First-principles data

* CaTiN2 in P4/nmm, no spin: DFT (r2SCAN) energy of formation -1.64 eV/atom
* Sr2CuNiCoFeN4 in P4mm: DFT (r2SCAN) energy of formation -0.38 eV/atom
* ErZrSbO5 in P21/c: DFT (r2SCAN) energy of formation -3.11 eV/atom
* MoAl4C3 in P3m1: DFT (r2SCAN) energy of formation -0.15 eV/atom